formula	symmetry	system	method	result	experimental value
Na2SO3	P-3	-	r2SCAN	ρ_calc 2.69 g/cc; decomposition energy (negative if stable) 69 meV atom⁻¹; crystal binding energy relative to isolated atoms 4.08 eV/atom	density = 2.63 g/cm³ (printed as specific gravity), cohesive energy = 2364 kJ/mol, or 4.0835 eV per atom (298 K)
RbCuSe	Cmcm	-	r2SCAN	ρ_calc 4.12 g/cc; decomposition energy (negative if stable) 60 meV atom⁻¹; crystal binding energy relative to isolated atoms 3.16 eV/atom	-
CoAs2P	Immm	-	r2SCAN+rVV10	ρ_calc 6.18 g/cc; decomposition energy (negative if stable) 43 meV atom⁻¹; crystal binding energy relative to isolated atoms 4.00 eV/atom	-
ThZnGa2	Cmcm	-	r2SCAN	ρ_calc 9.04 g/cc; decomposition energy (negative if stable) -3 meV atom⁻¹; crystal binding energy relative to isolated atoms 3.85 eV/atom; density of states at the Fermi energy 0.26 per eV per atom	-
RbBe2AlF8	P-3	-	r2SCAN	ρ_calc 2.91 g/cc; decomposition energy (negative if stable) -1 meV atom⁻¹; crystal binding energy relative to isolated atoms 5.14 eV/atom	-
Cs2CuAuI6	I4/mmm	-	r2SCAN+rVV10	ρ_calc 5.45 g/cc; decomposition energy (negative if stable) -2 meV atom⁻¹; crystal binding energy relative to isolated atoms 2.63 eV/atom	-
cubic Rb2TeBr6	-	-	r2SCAN	ρ_calc 4.02 g/cc; decomposition energy (negative if stable) -72 meV atom⁻¹; crystal binding energy relative to isolated atoms 2.49 eV/atom	-
Ti3InN	Cmcm	-	r2SCAN	ρ_calc 6.04 g/cc; crystal binding energy relative to isolated atoms 5.25 eV/atom; density of states at the Fermi energy 0.66 per eV per atom	Ti3InN (cubic, Pm-3m): density = 6.15 g/cm³ (X-ray density)
Rb2Fe3Si2O9	P-3m1	-	r2SCAN	ρ_calc 4.35 g/cc; crystal binding energy relative to isolated atoms 5.34 eV/atom; density of states at the Fermi energy 0.779 per eV per atom	-
K2Mn4S5	C2/m	-	r2SCAN	ρ_calc 2.79 g/cc; crystal binding energy relative to isolated atoms 3.81 eV/atom	-
Li5V3Te7O30	P1	-	r2SCAN+U	ρ_calc 4.84 g/cc; decomposition energy (negative if stable) 30 meV atom⁻¹	-
Sr2PbSbO6	P2_1/c	-	r2SCAN	ρ_calc 6.85 g/cc; decomposition energy (negative if stable) 42 meV atom⁻¹; crystal binding energy relative to isolated atoms 4.76 eV/atom; density of states at the Fermi energy 0.19 per eV per atom	-
Ba2FeMoO6	P-6m2	-	r2SCAN	ρ_calc 6.15 g/cc; decomposition energy (negative if stable) 79 meV atom⁻¹; crystal binding energy relative to isolated atoms 5.64 eV/atom; density of states at the Fermi energy 0.24 per eV per atom	-
Cs2Zn3Nb2S9	P1	-	r2SCAN	ρ_calc 3.32 g/cc; decomposition energy (negative if stable) 72 meV atom⁻¹	-
PtTl2	I4/mcm	-	r2SCAN	ρ_calc 14.80 g/cc; decomposition energy (negative if stable) 20 meV atom⁻¹; crystal binding energy relative to isolated atoms 3.39 eV/atom; density of states at the Fermi energy 0.36 per eV per atom	-
CsTlPbBr6	F-43m	-	r2SCAN	ρ_calc 5.31 g/cc; decomposition energy (negative if stable) 86 meV atom⁻¹; crystal binding energy relative to isolated atoms 2.54 eV/atom	-
CsAcMgTe3	Cmcm	-	PBEsol	ρ_calc 5.17 g/cc	-
Mg3Hf2Ta2S8	P2/m	-	PBEsol	ρ_calc 6.72 g/cc; density of states at the Fermi energy 0.02 per eV per atom	-
KNbW2Se6	P-62m	-	r2SCAN+rVV10	ρ_calc 6.47 g/cc; decomposition energy (negative if stable) -20 meV atom⁻¹; crystal binding energy relative to isolated atoms 4.95 eV/atom	-
NiCu3N	Pm-3m	-	PBEsol	ρ_calc 8.25 g/cc; density of states at the Fermi energy 0.19 per eV per atom	-
Cs2NaInBr6	Fm-3m	-	r2SCAN	ρ_calc 4.20 g/cc; decomposition energy (negative if stable) 1 meV atom⁻¹; crystal binding energy relative to isolated atoms 2.92 eV/atom	-
Re4Os5Pd	Cm	no spin	r2SCAN	ρ_calc 20.93 g/cc; crystal binding energy relative to isolated atoms 7.51 eV/atom; density of states at the Fermi energy 0.614 per eV per atom	-
Fe2ZrAl	Fm-3m	-	PBE	ρ_calc 6.89 g/cc; decomposition energy (negative if stable) 73 meV atom⁻¹; crystal binding energy relative to isolated atoms 5.18 eV/atom; density of states at the Fermi energy 1.06 per eV per atom	-
CaVSiO5	Cc	-	r2SCAN	ρ_calc 3.66 g/cc; decomposition energy (negative if stable) -5 meV atom⁻¹; crystal binding energy relative to isolated atoms 6.26 eV/atom	-